First-principles data

transition-state theory on HSE06-D3(BJ)//r2SCAN+rVV10 gives the reaction [C4H9S]* + HfCl4 → Cl* + [C4H9S]HfCl3* at a full inhibitor layer of butanethiol (bound by BuSH + OH* → C4H9S* + H2O; 3.8 per nm²) on hydroxylated (-111) surface of monoclinic HfO2 with terminal and bridging OH coverages of 2.3 and 2.3 nm⁻², respectively (at a gas pressure of 10 Pa, in a 1.31 nm² simulation cell) (remark: not checked against measurements; from a constrained structure, not a true saddle; in the adsorbed product the ligand only bridges to the surface; the product can fall back, so it assumes a further step that takes 1 s; the top may be a constrained point on the way into the layer; the top of the way in, as none of the reaction's own was located; with estimated vibrations) a log10 of the net rate per site in s⁻¹, ignoring competing reactions (150 °C) of 3.5, a log10 of the net rate per site in s⁻¹, ignoring competing reactions (250 °C) of 3.2 and a log10 of the net rate per site in s⁻¹, ignoring competing reactions (350 °C) of 1.9.